r2SCAN gives monoclinic LaLuCu2O5 in No. 8 (+3.6% uniaxial strain along [010], other dimensions held) a mean NN distance of 2.016 Å, a d_min(Lu–first shell) of 2.220 Å and a d_max from Lu to its first coordination shell of 2.740 Å.
PBEsol predicts that orthorhombic WMoRu5Ag in No. 38 (+2.4% biaxial strain in the (001) plane, other dimensions held) has a computed band gap Eg of 0.0 eV.
r2SCAN gives TiAu2 in P6/mmm a compression modulus of 165 GPa.
r2SCAN predicts that rhombohedral ordered Ge1.5Si1.5C4 in No. 160 has a mean atomic volume of 10 Å3/atom.
CHGNet 0.3.0 (machine-learned potential) predicts that Cr2Ru in Fd-3m (at 4.5 GPa) has a mean atomic volume of 12 Å3/atom.
revTPSS predicts that trigonal ZrSnPtS6 in No. 156 (-0.5% biaxial strain in the (0001) plane) has a me* of 0.57 mₑ.
r2SCAN predicts that tetragonal TiAlV2Pd12 in No. 139 (remark: doubtful: it includes the strain energy of another functional's geometry) has an E_f of -0.5 eV/atom.
N12 gives cubic Cr2AuSe4 in No. 227 a mean atomic volume of 20 Å3/atom.